Formula; Symmetry; Case; Method; Density of states within about 0.2 eV of the Fermi energy [states/eV per atom]; Strain energy Es [meV atom⁻¹]; Mean in-plane stress σ∥ (positive = tensile) [GPa]
CaAg2Ge2; I4/mmm; +4.5% biaxial strain in the (001) plane, other dimensions held; r²SCAN; 0.309; 34.74; 5.574